Simulation summary

compound; space group; case; method; result
baddeleyite (zirconium(IV) oxide); -; +3% isotropic strain within the (001) plane; PET-OMAD-S (machine-learned potential); "E_strained − E_unstrained 23.69 meV per atom; average of the two in-plane principal stresses (tension taken as positive) 10.59 GPa"
Hf4CN2; I-4m2; -1.6% isotropic strain within the (100) plane; PET-MAD-S 1.6 (machine-learned potential); "E_strained − E_unstrained 10.65 meV per atom; average of the two in-plane principal stresses (tension taken as positive) -8.242 GPa"
titanium orthosilicate (TiSiO4); Cmmm; +2.4% [100] uniaxial strain, lateral dimensions fixed; rigid-ion Morse (force field); "E_strained − E_unstrained 7.153 meV per atom; uniaxial stress (+ tensile, − compressive) 9.804 GPa"
MnFeNi2; Pmmm; +1.5% biaxial strain in the (010) plane, other dimensions held; MEAM (force field); "E_strained − E_unstrained 5.719 meV per atom; average of the two in-plane principal stresses (tension taken as positive) 5.081 GPa"